Calculated properties

Q: What does r2SCAN+rVV10 give for K₈Pb₃SnCl₁₆ (C2/m)?
A: The total magnetic moment per atom is 0.00 Bohr magnetons per atom.